Simulation summary

Formula, Symmetry, Theory, Remark, Result
Ca2Ti2SnSiO10, #5, r²SCAN, doubtful, hole effective mass mh* harmonically averaged over directions 1.893 m0
TiSiO4, #65, WC, -, hole effective mass mh* harmonically averaged over directions 1.794 m0
RbLiCd3O4, #8, mTASK, -, hole effective mass mh* harmonically averaged over directions 1.161 m0
AuSbO4, #82, HSE, doubtful, hole effective mass mh* harmonically averaged over directions 2.392 m0
Zn2PBr, #115, TASK, doubtful, hole effective mass mh* harmonically averaged over directions 0.475 m0
RbCs4F5, #12, HSE, doubtful, hole effective mass mh* harmonically averaged over directions 2.307 m0
LuInSe2, R3m, r²SCAN, -, hole effective mass mh* harmonically averaged over directions 0.239 m0
Mg2ZrO4, #55, r2SCAN-L, -, hole effective mass mh* harmonically averaged over directions 0.972 m0
CdIn2GeO6, #148, PBEsol+D3, -, hole effective mass mh* harmonically averaged over directions 1.721 m0
In2Ga2AlAs5, #44, GGA-PBEsol, doubtful: the gap is so narrow that the bands may be inverted, hole effective mass mh* harmonically averaged over directions 0.053 m0
VN2F4, P-1, GGA-PBEsol, doubtful, hole effective mass mh* harmonically averaged over directions 6.790 m0
CaSeO4, #141, mBEEF, doubtful, hole effective mass mh* harmonically averaged over directions 3.746 m0
Mg3BiClI2, #6, r²SCAN, -, hole effective mass mh* harmonically averaged over directions 0.357 m0
RaAuTeF, #129, WC, -, hole effective mass mh* harmonically averaged over directions 0.264 m0
ZrIrSb, F-43m, r²SCAN, -, hole effective mass mh* harmonically averaged over directions 0.339 m0; arithmetic mean of the Voigt and Reuss shear moduli 77.14 GPa; VRH Young's modulus 199.9 GPa; elastic constant C11 261.3 GPa; elastic constant C12 114.4 GPa
ZrP2O6F2, #164, rVV10, doubtful, hole effective mass mh* harmonically averaged over directions 2.232 m0